r2SCAN+U run on Cs₂KPu₃O₁₂ (space group R-3m) finished: computed minimum vertical gap between the valence and conduction bands = 1.43 eV, computed electronic band gap Eg with SOC included = 0.93 eV
HSE run on C₁₀H₆O₂N₂F₆ (space group P-1) finished: computed minimum vertical gap between the valence and conduction bands = 4.18 eV, computed electronic band gap Eg with SOC included = 4.03 eV